Computed values

Ge3Br2I4 (space group P-3m1, no. 164) / HSE06@PBE / calculated band gap: 1.82 eV
LuGe2TaO6 (space group Fm-3m, no. 225) / MACE-MPA-0 (machine-learned potential) (remark: without LO-TO splitting) / highest zone-center phonon frequency: 872 cm⁻¹